heavily S-doped 4H-SiC (P6_3mc) with 6.25% substitution on the Si sublattice (3.0×10²¹ cm⁻³), periodic array of neutral dopants, site beside 4 C (quasi-cubic), at the undoped r2SCAN lattice, site symmetry m by r2SCAN meta-GGA (remark: not checked against measurements) => relative c-axis expansion expected on cell optimization 0.218 %, strain ⊥ c expected on cell optimisation 0.469 %, lattice strain Δa/a0 normalised by the number of dopant atoms per unit volume 1.27 Å^3, computed bandgap variation arising from impurity-induced lattice strain alone 0.014 eV
B-doped InGaZnO₄ (R3m, 6.25% of In sites, 7.7×10²⁰ cm⁻³), host with Ga and Zn not mixed within a layer, neutral dopants in periodic supercell geometry, lattice held at undoped r2SCAN values, site sym. 3m by r2SCAN meta-GGA (remark: not checked against measurements; another form is close in energy, and other methods may prefer it) => relative c-axis expansion expected on cell optimization 0.262 %, strain ⊥ c expected on cell optimisation -0.316 %, lattice strain Δa/a0 normalised by the number of dopant atoms per unit volume -1.61 Å^3, computed bandgap variation arising from impurity-induced lattice strain alone 0.005 eV